Computed values

* Mg- and W-codoped o-Hf0.5Zr0.5O2 (Pca2₁), Mg at 6.25% and W at 6.25% of the cation sublattice, fully relaxed, one Hf14Zr14Mg2W2O64 SQS, lowest unconstrained polarization switching pathway found for 32 f.u.: PBEsol (remark: not checked against measurements) polarization reversal barrier 34.5 meV per formula unit
* Ga-substituted wurtzite ZnO (cation-site fraction 12.5%) with compensating cation vacancies (cation-site fraction 6.25%), fully relaxed, one Zn39Ga6O48 SQS, lowest unconstrained polarization switching pathway found for 48 f.u.: HSE06 on r²SCAN+rVV10 geometries (remark: not checked against measurements) polarization reversal barrier 45.0 meV per formula unit